Computed values

Calculations on a surface Al atom (bonded to 5 O; 1.4 Å below the adsorbate-free surface's top heavy atom) beside reacted Ta(NMe2)5 (split into C8H24N4Ta (on Al and O) and C2H6N (on Al)) on pristine α-Al2O3(0001) (surface concentration Γ = 0.73 nm⁻²) with HSE06 ΔSCF on r²SCAN+rVV10 geometries (remark: its lab check passed, but had no case like this; other products may be lower) yield a XPS chemical shift of Al 2p3/2 from the substrate component of -0.05 eV.
Calculations on bis(2,4-dimethylpentadienyl)ruthenium adsorbed on amorphous Ta2O5 surface bearing 4.7 OH groups per nm² (surface cell area 1.27 nm²) with transition-state theory on r²SCAN+rVV10 (remark: not checked against measurements; one patch of a glass that a learned potential made; the slab has a lower form) yield an Arrhenius activation energy Ea,des for desorption of the intact molecule, T = 250 °C of 1.28 eV, a log10(ν_des / s⁻¹) for desorption of the intact molecule at 250 °C of 18.3, a lg(k_des/s⁻¹), molecular desorption, T = 150 °C of 3.0, a lg(k_des/s⁻¹), molecular desorption, T = 250 °C of 6.0, a lg(k_des/s⁻¹), molecular desorption, T = 350 °C of 7.9 and a lg(k_des/s⁻¹), molecular desorption, T = 450 °C of 9.3.
With LDA, we obtain for antipolar orthorhombic (Pbca) HfO2 with In on 6.25% of the cation sites and Ta on 6.25% of the cation sites (stress-free, one quasi-random Hf28In2Ta2O64 cell) (remark: not checked against measurements) a relative energy (polar Pca2_1 phase = 0) of -16.8 meV per formula unit.
Calculations on layered hexagonal (held flat) Al0.75Sc0.25N with compensating vacancies on 4.17% of the cation sites and compensating vacancies on 4.17% of the N sites (stress-free, one quasi-random Al34Sc12N46 cell) with r2SCAN yield an a-axis length of 3.397 angstrom and a c-axis lattice parameter of 4.283 angstrom.